formula & system & method & remark & result \\
\hline
otherwise H-terminated Si(110) & reaction SiHCl3(g) → SiCl3* + H* (dissociative adsorption) at two bonded surface atoms (bare Si and bare Si), lateral cell area of 1.25 nm² & HSE06-D3(BJ)//r²SCAN+rVV10 & r2SCAN+rVV10 missed its lab check on barriers & activation barrier (from the adsorbed state) 0.57 eV; transition-state energy (relative to the separated reactants) 0.01 eV; reverse barrier 2.44 eV; overall barrier (largest rise from any state to a later one) 0.57 eV \\
OH-terminated α-cristobalite SiO2(101) with 4.9 OH nm⁻² as single silanols & reaction O-H* + NbCl5 → O-NbCl4* + HCl (first ligand exchange), lateral cell size 1.63 nm² & RPBE//r²SCAN+rVV10 & r2SCAN+rVV10 missed its lab check on barriers & activation barrier (from the adsorbed state) 0.68 eV; transition-state energy (relative to the separated reactants) 0.92 eV; reverse barrier (from an intermediate) 0.59 eV; overall barrier (largest rise from any state to a later one, desorption included) 0.92 eV \\